First-principles data

Compound  System  Theory  Remark  Result
amorphous Al2O3 bearing 7.2 OH groups per square nanometer  Br atom (bonded to Si; Br-Si 2.40 Å; one of 2 alike) of intact adsorbed SiBr4, coverage 0.90 per nm²  r2SCAN ΔSCF on r2SCAN+rVV10 geometries  not checked against measurements; one small patch, and a learned potential made the glass; the surface is metastable, as it has a lower form; at best metastable, as a reacted form is lower  Br 3d5/2 core-electron binding energy shift (ΔCEBE) relative to Br bound to Si in an isolated SiBr4 molecule -2.66 eV; Br 3d5/2 initial-state shift vs. Si-bound Br in SiBr4(g) -1.82 eV; final-state relaxation contribution to the Br 3d5/2 chemical shift from bromine bonded to silicon in the free SiBr4 molecule -0.84 eV
β-Si3N4(0001) with 6.0 NH2 and 6.0 NH per nm²  Br atom (bonded to Hf; accepting 2 H bonds from N; one of 4 alike) of intact adsorbed HfBr4, coverage 0.67 per nm²  PBEsol ΔSCF on r2SCAN+rVV10 geometries  not checked against measurements  Br 3d5/2 core-electron binding energy shift (ΔCEBE) relative to Br bound to Hf in an isolated HfBr4 molecule -3.06 eV
(2×2)-O/Ru(0001) (0.25 ML, hcp hollow)  Br atom (bonded to 3 Ru of the surface) of reacted HBr (split into Br (on Ru) and H (on Ru)), coverage 0.99 per nm²  RPBE ΔSCF on r2SCAN+rVV10 geometries  not checked against measurements; other products may be lower  Br 3d5/2 core-electron binding energy shift (ΔCEBE) relative to Br bound to H in an isolated HBr molecule once the adsorbate-free substrate's work function is added -3.13 eV
(OH + H)/Si(100)-(2×1) (one pair per dimer, all OH on one side of the row)  Br atom (bonded to Hf; one of 4 alike) of intact adsorbed HfBr4, coverage 0.85 per nm²  PBEsol ΔSCF on r2SCAN+rVV10 geometries  not checked against measurements  Br 3d5/2 core-electron binding energy shift (ΔCEBE) relative to Br bound to Hf in an isolated HfBr4 molecule -2.15 eV
clean Cu(111)  Br atom (bonded to 3 Cu of the surface) of reacted BBr3 (split into BBr2 (on Cu) and Br (on Cu)), coverage 1.14 per nm²  RPBE ΔSCF on r2SCAN+rVV10 geometries  not checked against measurements; other products may be lower  Br 3d5/2 core-electron binding energy shift (ΔCEBE) relative to Br bound to B in an isolated BBr3 molecule once the adsorbate-free substrate's work function is added -3.23 eV